Computed values

[hybrid DFT (HSE06)] WSi2O6 (C2/c, monoclinic): calculated min. direct gap = 1.72 eV
[DFT (r2SCAN)] Ca2IrCuAl4 (Amm2, orthorhombic): elastic constant C11 = 133 GPa, elastic constant C12 = 60.2 GPa, elastic constant C13 = 25.9 GPa, elastic constant C22 = 157 GPa, elastic constant C23 = 29.8 GPa, elastic constant C33 = 84.2 GPa
[DFT (r2SCAN)] ScPdAuSn (F-43m): D(EF) with spin-orbit interaction = 0.39 per eV per atom
[r2SCAN+U] Ag3FeF8 (P1): θCW = -19 K
[r2SCAN+rVV10] Ag2BrCl4 (C2/m, monoclinic): E_f = -0.5 eV per atom
[DFT (r2SCAN)] Sc4SnAsSe2 (P2/m, monoclinic), 119Sn Mössbauer resonance: Sn isomer shift relative to CaSnO3 or SnO2 = 1.95 mm/s, QS(Sn) = -0.30 mm/s, EFG tensor eigenvalue Vzz for Sn = 3.63 ×10²¹ V/m², EFG asymmetry parameter η at the Sn site = 0.15
[DFT (r2SCAN)] Ni8PtP2 (Cm): D(EF) with spin-orbit interaction = 0.80 per eV per atom, cohesive energy with SOC = 4.64 eV per atom
[DFT (r2SCAN)] Cu2RhGa (F-43m, cubic): density of states at the Fermi level = 0.44 per eV per atom